{"formula": "GaHf4N2(20-23) surface", "sg": "P63/mmc", "xc": "r2SCAN meta-GGA", "surface energy γ [J m-2]": 2.09}
{"formula": "BCFe6(011) surface", "sg": "Pmc21", "xc": "r2SCAN meta-GGA", "surface energy γ [J m-2]": 2.45}
{"formula": "Y3GaN2", "sg": "P63/mmc", "case": "(0001) surface", "xc": "r2SCAN meta-GGA", "surface energy γ [J m-2]": 1.60}
{"formula": "Co12P7Zr2(20-21) surface", "sg": "P-6", "xc": "r2SCAN meta-GGA", "surface energy γ [J m-2]": 2.09}
{"formula": "KNbO3", "sg": "Pm-3m", "case": "(211) surface", "xc": "r2SCAN meta-GGA", "remark": "may be polar", "surface energy γ [J m-2]": 2.13}
{"formula": "TaTe5(010) surface", "sg": "Cmcm", "xc": "r2SCAN+rVV10", "surface energy γ [J m-2]": 0.15}
{"formula": "Tb2OCl3", "sg": "C2/m", "case": "(40-1) surface", "xc": "r2SCAN+rVV10", "surface energy γ [J m-2]": 0.29}
{"formula": "AsP3Sn2Zn2(010) surface", "sg": "C2", "xc": "r2SCAN meta-GGA", "surface energy γ [J m-2]": 0.87}
{"formula": "Th5CSb3", "sg": "P63/mcm", "case": "(21-30) surface", "xc": "r2SCAN meta-GGA", "surface energy γ [J m-2]": 1.06}
{"formula": "X2-scandium oxyorthosilicate(11-1) surface", "xc": "r2SCAN+rVV10", "surface energy γ [J m-2]": 1.37}
{"formula": "CaLa2O6Ti(111) surface", "sg": "P21/c", "xc": "r2SCAN meta-GGA", "surface energy γ [J m-2]": 0.99}
{"formula": "GaInN2(130) surface", "sg": "Pmc21", "xc": "r2SCAN meta-GGA", "surface energy γ [J m-2]": 1.65}
{"formula": "BiLiSr(210) surface", "sg": "Pnma", "xc": "r2SCAN meta-GGA", "surface energy γ [J m-2]": 0.58}
{"formula": "HfO6Ti2(001) surface", "sg": "C2/m", "xc": "r2SCAN meta-GGA", "surface energy γ [J m-2]": 1.01}
{"formula": "MAB phase manganese aluminum boride(041) surface", "xc": "r2SCAN meta-GGA", "surface energy γ [J m-2]": 1.85}
{"formula": "Cl5K2Tb(110) surface", "sg": "Pnma", "xc": "r2SCAN meta-GGA", "surface energy γ [J m-2]": 0.23}
{"formula": "S3SeSr4(31-1) surface", "sg": "C2/m", "xc": "r2SCAN+rVV10", "surface energy γ [J m-2]": 0.55}
{"formula": "Bi2CdSr(116) surface", "sg": "I4/mmm", "xc": "r2SCAN meta-GGA", "surface energy γ [J m-2]": 0.52}
{"formula": "AuKSe2(110) surface", "sg": "P4/mbm", "xc": "r2SCAN+rVV10", "surface energy γ [J m-2]": 0.37}
{"formula": "Cd2SiTe4(101) surface", "sg": "I-42m", "xc": "r2SCAN+rVV10", "surface energy γ [J m-2]": 0.33}
{"formula": "In5S12Tb3(10-1) surface", "sg": "P21/m", "xc": "r2SCAN meta-GGA", "surface energy γ [J m-2]": 0.49}
{"formula": "C3Cr2Hf2(101) surface", "sg": "C2/m", "xc": "r2SCAN meta-GGA", "surface energy γ [J m-2]": 2.13}
{"formula": "O8TiZr3(11-1) surface", "sg": "P1", "xc": "r2SCAN meta-GGA", "surface energy γ [J m-2]": 1.18}
{"formula": "In3Nb13(321) surface", "sg": "Fm-3", "xc": "r2SCAN meta-GGA", "surface energy γ [J m-2]": 2.25}
{"formula": "MgO4PtZn(103) surface", "sg": "P4122", "xc": "r2SCAN meta-GGA", "remark": "may be polar", "surface energy γ [J m-2]": 1.87}
{"formula": "Mg4Se3Te(11-23) surface", "sg": "R3m", "xc": "r2SCAN+rVV10", "surface energy γ [J m-2]": 0.68}
{"formula": "AuPb3(101) surface", "sg": "I-42m", "xc": "r2SCAN+rVV10", "surface energy γ [J m-2]": 0.63}
{"formula": "In4NiSr(150) surface", "sg": "Cmcm", "case": "no spin", "xc": "r2SCAN meta-GGA", "surface energy γ [J m-2]": 0.78}
{"formula": "Cs4OTl2(10-10) surface", "sg": "R-3m", "xc": "r2SCAN meta-GGA", "surface energy γ [J m-2]": 0.18}
{"formula": "AlMg2N4Sb(120) surface", "sg": "Pmn21", "xc": "r2SCAN meta-GGA", "surface energy γ [J m-2]": 1.58}
{"formula": "N2Ti3(130) surface", "sg": "Immm", "xc": "r2SCAN meta-GGA", "surface energy γ [J m-2]": 1.79}
{"formula": "AlCu2InS2Se2(010) surface", "sg": "P1", "xc": "r2SCAN meta-GGA", "surface energy γ [J m-2]": 0.46}